Calculations on interphase-boundary diffusion of H along the coincidence-matched Rh(111)/Ti(0001) interface (CSL-type match of 16:13 surface cells, in-plane rotation 13.9°, Ti strain 1.6% and 1.6%) with DFT-PBEsol (remark: the same calculation in r2SCAN missed its lab check; an idealized interface; the defect probably lies lower away from the interface; a lower state lies just beyond the searched zone) yield an E(H_i) − E(most stable H state there) of 0.00 eV.